Simulation summary

Within r2SCAN+rVV10, C₁₆H₁₂O₉ (P-1) is found to have an average QTAIM atomic volume of C of 8.9 Å³, an average QTAIM atomic volume of H of 3.8 Å³ and an average QTAIM atomic volume of O of 17.2 Å³. Br10 Co1 Er6 (P-1) was studied in r2SCAN+rVV10, where its average QTAIM atomic volume of Er equals 16.6 Å³, its average QTAIM atomic volume of Co equals 27.8 Å³ and its average QTAIM atomic volume of Br equals 36.5 Å³. Ca2 Ga1 P2 Rh5 (P4/mbm) was studied in r2SCAN, where its average QTAIM atomic volume of Ca equals 11.6 Å³, its average QTAIM atomic volume of Rh equals 18.3 Å³, its average QTAIM atomic volume of Ga equals 15.2 Å³ and its average QTAIM atomic volume of P equals 13.2 Å³. Within r2SCAN, ErAgGe (P-62m) is found to have an average QTAIM atomic volume of Er of 16.4 Å³, an average QTAIM atomic volume of Ag of 20.6 Å³ and an average QTAIM atomic volume of Ge of 23.2 Å³.